| Crystal | Symmetry | Case | Functional | Remark | Calculated VBM–CBM gap [eV] |
|---|---|---|---|---|---|
| Sc3RhCo2 | P4/mmm | (101) surface, 11.8 Å film | HSE06 | - | 0.00 |
| Sr₆Te₃S₂Se | C2 | - | LDA | - | 1.96 |
| GaGe₂Bi | I4̄2d | - | HSEsol | - | 0.00 |
| CsC₂N₅ | C2/c | - | HSE12 | - | 5.98 |
| hafnium zirconium titanium selenide (Hf₃ZrTiSe₁₀) | Cm | - | r²SCAN+D3(BJ) | - | 0.36 |
| (112̄0)-oriented intermetallic BaAuSn surface | P6₃/mmc | t_film = 4.7 Å | r²SCAN+SOC | - | 0.00 |
| uranium cobalt silicide (U₂Co₃Si) | P6₃/mmc | (101̄0) surface, t_film = 4.4 Å | PBEsol | doubtful | 0.00 |
| platinum silver palladium germanide (Pt₈Ag₃PdGe₄) | Cm | - | HSE06 | - | 0.00 |
| (0 1 0)-oriented Cs₂Cd₂OSe₂ surface | C2/m | t_film = 10.8 Å | HSE06 | - | 2.56 |
| Ba2GeNAs | P21/m | - | HSE06 | - | 0.47 |
| Zr₂Ti₂Se₅S₃ | Cm | - | HSE06+D3(BJ) | - | 0.72 |
| intermetallic Co₄Pt₅Cu | P4/mmm | - | HSE06 | - | 0.00 |